DFT results

Formula; Case; Theory; ∫(ρ↑ − ρ↓) dV over the atom's Voronoi cell [electrons]
m-HfO₂; F substitutional on O complexed with a Ti substitutional on Hf, charge 0, spin 1/2, on the O site with 3 Hf at a mean 2.08 Å, about C1 symmetry, nucleus: Hf with 7 O at 2.06 to 2.26 Å, 3.33 Å from the atom with the most spin; PBEsol on HSE06 geometries; 0.004